Computed values

rev-vdW-DF2 run on AlH₃F* + ZrF₃* → ZrHF₃* + AlH₂F* over Al-terminated ZrAl₃(110) in the D0_23 structure (remark: this method missed its lab check) finished: activation barrier from the separately adsorbed reactants = 0.30 eV
rev-vdW-DF2 run on ALD surface step SiH₄* + Cl* → SiH₃* + HCl* on Rh(211) with 5.6 nm⁻² of preadsorbed Cl, cell cross-section 1.07 nm^2 (remark: this method missed its lab check on clean surfaces' barriers; an adsorbed state may be short-lived; only a state on top of the layer, and a chemisorbed one may have been missed; it may split as it lands; only an estimate, as no saddle converged) finished: activation barrier from the separately adsorbed reactants = 0.32 eV
rev-vdW-DF2 run on reaction Ir(MeCp)(chd)* + O* → Ir(cyclo[CH2CHCHCHCHCH])(MeCp)* + OH* on Ir(211) precovered with 7.7 O per nm², 1.82 nm² cell, chd: 1,3-cyclohexadiene (remark: this method missed its lab check on clean surfaces' barriers; an adsorbate's ring lies on the surface, and has nearly left its metal; an adsorbed state may be short-lived; the barrier may be far too high, as the path may not begin at the reactant's lowest pose) finished: activation barrier from the separately adsorbed reactants = 1.40 eV
rev-vdW-DF2 run on the reaction MoCl4* + B* → MoCl3* + BCl* on Mo(321) precovered with 16.2 B per nm², 1.11 nm² cell (remark: this method missed its lab check on clean surfaces' barriers; a pose with a barely broken bond is lower; an adsorbed state may be short-lived; it may split as it lands; the search may have missed a lower arrangement of the layer; only an estimate, as no saddle converged) finished: activation barrier from the separately adsorbed reactants = 0.03 eV
optB88-vdW//rev-vdW-DF2 run on H₂O* + Cl* -> HCl* + OH* on Al/Ru-terminated RuAl (110) (remark: the same calculation in rev-vdW-DF2 missed its lab check) finished: activation barrier from the separately adsorbed reactants = 0.88 eV